First-principles data

Mg6ZnO7 [C2/m], Ga substituting for Mg (site 3 of 3), 1 in 18
functional: r²SCAN
theoretical largest spacing between adjacent energy levels near the Fermi level: 3.802 eV
theoretical highest occupied to lowest unoccupied eigenvalue gap: 0.000 eV